LiRuGa₂ in Fm3̄m, cell and coordinates from the r²SCAN meta-GGA
functional: GGA-PBEsol
ρλ at constant λ: 8.66 ×10⁻¹⁶ Ω m²